crystal  space group  system  functional  remark  isotropic ¹⁷⁷Hf hyperfine coupling a [MHz]  axial ¹⁷⁷Hf hyperfine coupling b (A∥ = a + 2b) [MHz]
monoclinic HfO2  P21/c  interstitial Co, charge +3, spin 1, about Ci symmetry, nucleus: Hf with 7 O at 2.03 to 2.24 Å, 3.0 Å from the atom with the most spin, mean of 2 alike  hybrid DFT (HSE06)  hardly checked against measurements for such a metal; the isotropic part lacks core polarization  6.95  0.58